Task: estimate the r2SCAN meta-GGA result for wurtzite-type AlN with beryllium substituted on 4.17% and tin on 4.17% of the cation sites (zero stress, one Al44Be2Sn2N48 special quasirandom structure (SQS)).
Answer: static dielectric constant perpendicular to c at fixed strain 8.14 and clamped static relative permittivity along the c axis 9.55

Task: estimate the HISS result for In on Si's site near the interface of HfO2/SiO2 on Si0.75Ge0.25(001) strained to Si (distance into Si0.75Ge0.25 from interface 1: 3.0 Å (upper (001) face of Si0.75Ge0.25, SiO2 overlayer)) (remark: one site in one model; shallow levels aren't counted).
Answer: charge state with minimum formation energy at the Si0.75Ge0.25 VBM 0.00 e and equilibrium charge state with EF at the conduction band edge of Si0.75Ge0.25 -1 e

Task: estimate the rev-vdW-DF2//r²SCAN+rVV10 result for NEt3 adsorbed on bare monoclinic WO3(001) (adsorbed without dissociation, 0.92/nm²).
Answer: adsorption energy (negative if bound) -0.56 eV

Task: estimate the r2SCAN meta-GGA result for Zn on W's site in amorphous W2N (mean over sites) (remark: not checked against measurements; a learned potential made the glass).
Answer: E_f of the substitutional defect relative to bulk Zn and bulk W 0.17 eV

Task: estimate the transition-state theory on r²SCAN+rVV10 result for the reaction O-[C5H13O2Si]* + RuCp2 → O-Ru(C5H5)* + [C5H13O2Si]C5H5 (RuCp2 = bis(cyclopentadienyl)ruthenium) at a full inhibitor layer of trimethoxy(propyl)silane (bound by Si(nPr)(OMe)3 + H* → SiC5H13O2* + CH4O; 2.8 per nm²) on amorphous SiO2 surface with an OH density of 4.1 nm⁻² (A = 1.45 nm², P = 10 Pa) (remark: not checked against measurements; from a constrained structure, not a true saddle; one patch of a glass that a learned potential made; the final products' energy is unknown; the slab has a lower form; with estimated vibrations).
Answer: log10 of the net rate per site in s⁻¹ at 150 °C, for this reaction in the absence of competing ones -58.2, log10 of the net rate per site in s⁻¹ at 250 °C, for this reaction in the absence of competing ones -47.2 and log10 of the net rate per site in s⁻¹ at 350 °C, for this reaction in the absence of competing ones -39.8

Q: What does rev-vdW-DF2 give for Pt(acac)2 adsorbed on Si-terminated PtSi(011) (axes b < a < c) (acac: acetylacetonate)?
A: The smallest bond length between Pt of the adsorbate and Si of the surface is 2.31 Å, the shortest Pt_ads–Pt_surf distance is 2.80 Å, the smallest bond length between O of the adsorbate and Si of the surface is 1.78 Å, the max. C-C bond length (adsorbate) is 1.51 Å, the maximum Pt–O bond distance in the adsorbate is 2.32 Å and the maximum C–O bond distance in the adsorbate is 1.39 Å.

Task: estimate the r²SCAN on HSE06 geometries result for Ge on Si's site next to interstitial Si in diamond cubic Si (Fd-3m) (charge -1, spin 1/2, about Cs symmetry, nucleus: Si with 4 Si at 2.33 to 2.35 Å, 3.99 Å from the atom with the most spin, mean of 2 alike) (remark: probably depends on the cell's size; sensitive to the k-mesh; the isotropic part lacks core polarization).
Answer: Si-29 contact hyperfine constant -35.7 MHz and silicon-29 dipolar hyperfine coupling constant (A∥ − A_iso)/2 -0.37 MHz

Q: What does ωB97M-V//r²SCAN+rVV10 give for a neutral C atom on Si's site in Br-covered Si(001)-2×1 (2.36 nm² cell) (remark: r2SCAN+rVV10 missed its lab check)?
A: The segregation energy from layer 9 to layer 6, negative if favorable is -0.03 eV.

Task: estimate the r2SCAN meta-GGA result for an O atom (bonded to 1 In, 1 Ga and 1 Zn at 1.82 to 2.14 Å) in a-InGaZnO4 (low density, 5.24 g/cc) (defect-free, melt-quenched sample 6) (remark: such values missed their lab check; a learned potential made the glass).
Answer: C_Q(¹⁷O) 5.27 MHz and asymmetry parameter η of the electric field gradient tensor 0.25

Task: estimate the r²SCAN on r²SCAN+rVV10 geometries result for a (001)-oriented freestanding β-Ga2O3 (C2/m) film 6 cation layers thick (indexed with a = 12.2 Å, b = 3.0 Å, c = 5.8 Å, (2×1) slab, each surface with 1 adsorbed H2O per 37 Å²) (remark: not checked against measurements; sensitive to the arrangement of H).
Answer: absolute vacuum-level difference between the two surfaces 0.00 eV

Task: estimate the optB88-vdW//r²SCAN+rVV10 result for the reaction O-H* + MoOCl4 → O-MoOCl3* + HCl on amorphous Ta2O5 surface with an OH density of 4.7 nm⁻² (1.27 nm² of surface per supercell) (remark: r2SCAN+rVV10 missed its lab check on barriers; a lower path may exist; a proton moves first, over the path's highest saddle; one patch of a glass that a learned potential made; other bonds change too; the slab has a lower form).
Answer: transition-state energy (relative to the separated reactants, after a proton's move) -1.40 eV

Task: estimate the r²SCAN on HSE06 geometries result for the O_i–Ti_In complex in bixbyite In2O3 (Ia-3, #206) (charge 0, spin 1/2, on the In site with 6 O at a mean 2.19 Å, about C1 symmetry, nucleus: In with 6 O at 2.13 to 2.25 Å, 3.03 Å from the atom with the most spin) (remark: this charge is never the stable one).
Answer: e²Qq/h of ¹¹⁵In 134 MHz and spin density integrated over the atom's Voronoi cell -0.003 electrons

Task: estimate the HSE06 ΔSCF on r²SCAN geometries result for the V_O–Cl_O complex in baddeleyite (ZrO2) (charge +3, on the O site with 3 Zr at 2.05 to 2.16 Å, atom: Cl with 4 Zr at 2.51 to 2.86 Å and 6 O at 2.64 to 3.11 Å, part of the defect) (remark: such values missed their lab check, which had only other elements).
Answer: Cl 2p core-level shift with respect to Cl_O in the +1 charge state 0.75 eV

Task: estimate the LAK + Boltzmann transport with a constant mean free path result for tetragonal CaZn2Ge2 (I4/mmm, #139) (r2SCAN-relaxed structure) (remark: the same calculation in r2SCAN missed its lab check).
Answer: single-band carrier concentration at 295 K from the absolute value of the mean RH 7.07 ×10²² cm⁻³ and Hall mobility per nanometre of carrier mean free path (T = 295 K) 0.354 cm² V⁻¹ s⁻¹

Q: What does HSE06 on r²SCAN+rVV10 geometries give for Ce-substituted HfO2 with the tetragonal P42/nmc structure and an Ce cation fraction of 6.25% (epitaxially strained to the (001) plane of the polar phase at 0% biaxial strain, in its own lowest-energy orientation, single Hf30Ce2O64 SQS) (remark: not checked against measurements)?
A: The E_HOMO − E_HOMO(polar Pca2_1 film), anion-aligned is -0.18 eV and the conduction band edge relative to that of the polar Pca21 film, with levels aligned at the anions is 0.04 eV.

Q: What does harmonic transition-state theory on r²SCAN+rVV10//rev-vdW-DF2 give for the dissociation step *CNH2 → *NH2 + *C on the (111) facet of Al3Sc terminated by both Al and Sc (remark: the same calculation in rev-vdW-DF2 missed its lab check on barriers; an adsorbed atom has sunk below the surface)?
A: The log10 of the backward rate constant in site⁻¹ s⁻¹ at 300 °C and unit coverages is -9.0.

Q: What does r²SCAN+rVV10 on rescaled rev-vdW-DF2 geometries give for Pt in place of one Rh atom 1.8 Å below the Rh(100) surface (remark: the same calculation in rev-vdW-DF2 missed its lab check on pure metals)?
A: The reaction energy ΔE for host + Pt(s) → Pt-substituted host + Rh(s) is 0.00 eV and the segregation energy E_seg with respect to the same type of site at a depth of 3.7 Å (negative if this site is favoured) is 0.08 eV.

Task: estimate the r2SCAN meta-GGA result for the H_i–Li_Ga complex in hexagonal GaN (charge -1, C3v symmetry, local vibrational mode: the 4th highest of 6, mostly of atoms other than the defect's H and Li, in a phonon gap) (remark: its lab check passed, but had no case like this).
Answer: harmonic vibrational frequency 489 cm⁻¹, harmonic vibrational frequency of the deuterated defect (H → D) 481 cm⁻¹, harmonic mode frequency ω (defect Li as ⁶Li instead of ⁷Li) 492 cm⁻¹ and mode wavenumber in the harmonic approximation (one N 1.01 Å from the defect's H labelled as ¹⁵N rather than ¹⁴N) 480 cm⁻¹

Q: What does r2SCAN meta-GGA give for a near-interfacial O vacancy in the am-Al2O3/ZnO(11-20) heterostructure (5.3 Å into the amorphous Al2O3 from interface 1, total charge +1, reaction: H in the O vacancy → the vacancy + H on a nearby anion) (remark: one path at one site in one model; not checked against measurements)?
A: The forward barrier height is 3.04 eV.

Q: What does HSE06 hybrid DFT give for the V_Al–Ge_Al complex in α-Al2O3 (charge +1, spin 3/2, about C3 symmetry, nucleus: O with 3 Al at 1.87 to 1.94 Å, with the most spin, mean of 3 alike) (remark: a state with opposed spins is lower; the ground state is unsure)?
A: The isotropic hyperfine parameter a for ¹⁷O is -16.0 MHz, the A_dip(¹⁷O) (A∥ = A_iso + 2A_dip) is -40.8 MHz, the e²qQ/h for ¹⁷O is -13.2 MHz, the ηQ is 0.22, the spin density integrated over the atom's Voronoi cell is 0.790 electrons and the s-projected spin magnetization within the atom's PAW sphere is 0.012 electrons.

Q: What does DFT-LDA give for monoclinic (P21/c) ZrO2 with Dy on 12.5% of the cation sites and compensating vacancies on 3.12% of the O sites (stress-free, one quasi-random Zr28Dy4O62 cell) (remark: not checked against measurements)?
A: The min(apc, bpc, cpc) is 5.134 Å, the intermediate pseudocubic lattice parameter is 5.191 Å and the largest pseudocubic lattice parameter is 5.275 Å.

Q: What does ωB97M-V//ωB97X-D3(BJ) give for Rh(CO)(PF3)(g) dissociating to Rh(CO)(g) and PF3(g) (remark: not checked against measurements)?
A: The BDE at 0 K is 1.33 eV.

Task: estimate the HSE06-D3(BJ)//r²SCAN+rVV10 result for the etch step (*N)3Si(NH2) + HF(g) → (*N)3SiF + NH3(g) (HF replacing NH2) on NH2/NH-terminated a-Si3N4 (4.3 NH2 nm⁻², 4.3 NH nm⁻²) (scission of the 1.73 Å bond at the Si with starting Si-N bonds of 1.73, 1.73, 1.79 and 1.79 Å, in-plane cell area 1.16 nm²) (remark: one patch of a glass that a learned potential made; one site of one small amorphous model; the surface is metastable, as it has a lower form).
Answer: calculated band gap of the thin slab before the reaction step, including surface states 4.34 eV, vacuum-aligned HOMO level of the starting slab -5.17 eV and vacuum-aligned LUMO level of the starting slab -0.83 eV

Task: estimate the GGA-PBEsol result for ZrO2 in the tetragonal P42/nmc structure with Ca replacing 6.25% of the cations, charge-balanced by vacancies on 3.12% of the O sites (epitaxially strained to the (111) plane of the polar phase at +2% biaxial strain, in its own lowest-energy orientation, single Zr30Ca2O62 SQS) (remark: the same calculation in r2SCAN+rVV10 missed its lab check; the tetragonal cell is distorted, and is tetragonal only on average).
Answer: average low-frequency dielectric constant at constant strain 35.7, strain-clamped static relative permittivity normal to the film, c axis at about 55° to the normal 27.8, ε_min^S (static, smallest principal value) 25.8, second-largest principal static permittivity at constant strain 30.2 and highest principal static k value at fixed strain 51.2

Q: What does ωB97M-V//ωB97X-D3(BJ) give for the gas-phase dissociative electron attachment e⁻ + ZnCl(OEt) → ZnCl⁻ + OEt (remark: not checked against measurements; a structure keeps a stray imaginary mode)?
A: The thermodynamic threshold energy at 0 K is 1.30 eV.

Task: estimate the harmonic transition-state theory on optB88-vdW//rev-vdW-DF2 result for H2* → 2 H* on F-precovered Mo(110) (10.7 F/nm²) (slab area 1.12 × 10⁻¹⁴ cm² per cell) (remark: the same calculation in rev-vdW-DF2 missed its lab check on clean surfaces' barriers; the layer has a lower arrangement that the search missed).
Answer: log10 of the backward rate constant in site⁻¹ s⁻¹ at 300 °C and unit coverages 3.9 and base-10 logarithm of the reaction probability per incident gas molecule at 300 °C, if not blocked by the layer -2.5

Q: What does DD-RSH-CAM give for the Sb_S defect in 2H-WS2 (remark: may be too deep; this method missed its lab check)?
A: The (-1/0) thermodynamic transition level above the valence band edge is 0.14 eV and the (-1/0) thermodynamic transition level below the conduction band edge is 1.47 eV.

Task: estimate the ωB97M-V with measured sublimation enthalpies and rev-vdW-DF2's formation energy of the solid result for the reaction Ru(Me-amd)2(CO)2(g) + 6 Al(CH3)3(g) → RuAl6(s) + 2 CH3CHNCH3(g) + CH2NH(g) + HCN(g) + 2 CO(g) + 18 CH3(g) (Me-amd: N,N'-dimethylacetamidinate) (remark: this method missed its lab check).
Answer: ΔHr at 298 K 32.78 eV

Q: What does HSE06+D3(BJ) give for an S vacancy near the interface of amorphous HfO2 on monolayer MoS2 (1.5 Å into the monolayer MoS2 from interface 1, total charge 0, reaction: the S vacancy + H2 → 2 H on its cations) (remark: one path at one site in one model; not checked against measurements)?
A: The IS energy referenced to the separated reactants, neutral site and gas-phase H2 is 0.09 eV and the energy of the final state with respect to the neutral site plus free H2 is -0.59 eV.

Task: estimate the r²SCAN-D4//PBE0-D3(BJ) result for the gas-phase reaction Co(iPr-amd)2 → Co(iPr-amd)(CH3) + CH3CH(CH3)NC(CH3)NCHCH3 (iPr-amd: N,N'-diisopropylacetamidinate) (remark: the same calculation in ωB97M-V missed its lab check on main-group barriers; the saddle lies below the separated products).
Answer: enthalpy of activation at 298 K for a single step 188.7 kJ/mol

Q: What does transition-state theory on optB88-vdW//r²SCAN+rVV10 give for H2 adsorbed on clean TiC (100) facet (A = 1.21 nm², P = 10 Pa) (remark: not checked against measurements)?
A: The log10 θ_mol,eq (fractional, non-reactive) at 250 °C is -8.6.

Task: estimate the DD-PBE0 on HSE06 geometries result for the Ni_Hf defect in monoclinic HfO2 (P2_1/c, #14) (charge 0, spin 1, about C1 symmetry, nucleus: Hf with 7 O at 2.03 to 2.21 Å, 4.11 Å from the atom with the most spin) (remark: the ground state is unsure).
Answer: spin density integrated over the atom's Voronoi cell -0.009 electrons